Compound  Symmetry  Case  Method  Remark  Heat of formation [eV/atom]
SnAl₂GaRhSc₃Ge  Ima2  -  HSE  -  -0.88
Mn₂NbTe₆  C2/m  -  DFT-LDA  doubtful: it includes the strain energy of another functional's geometry  -0.17
Bi₂LaO₄I  P4/mmm  -  WC  doubtful: it includes the strain energy of another functional's geometry  -1.98
Pt2NiZn  Pmmm  spins ferromagnetic  r²SCAN  -  -0.36
InGa3Al4N2As6  Cm  -  optB88-vdW  doubtful: it includes the strain energy of another functional's geometry  -0.32
ZnCu₂Cl₄  I-42m  -  r2SCAN+rVV10  doubtful: it includes the strain energy of another functional's geometry  -0.92
Ti₅Ge₂Si₃  P2/m  -  MACE-MPA-0 (machine-learned potential)  -  -0.48
Nb₂MnS₄Se₂  P3m1  spins ferromagnetic  rev-vdW-DF2  doubtful: it includes the strain energy of another functional's geometry  -0.91